First-principles data

r2SCAN+rVV10 predicts that CoFI [P21/m] has an average I-site bond length (3 nearest neighbors) of 2.728 Å.